First-principles data

rearranged form of amorphous Si3N4 with NH2 and NH, then modified (added HCl: 3.4 per nm²), recoil ejection of NH3 from the surface, kick along the outward normal to the group NH3 as a whole, which has 1 N-Si bond to the surface and whose N lies 2.00 Å below the highest atom, 1.16 nm² cell at 0 K, one trajectory after a recoil of 4.206 eV
functional: r2SCAN molecular dynamics
remark: may be off, as the trajectory didn't conserve energy well; a learned potential made the glass
pull-back force on NH3 at 8.12 fs: 3.05 eV/Å
pull-back force on NH3 at 18.6 fs: 2.00 eV/Å
pull-back force on NH3 at 32.1 fs: 1.23 eV/Å
pull-back force on NH3 at 50.1 fs: 0.41 eV/Å
pull-back force on NH3 at 74.02 fs: 0.05 eV/Å
pull-back force on NH3 at 98.02 fs: 0.19 eV/Å